Crystal & Space group & Method & Average volume per atom [Å3/atom] \\
\hline
Ca3GaAs3 & Pnma & r2SCANh & 24.5 \\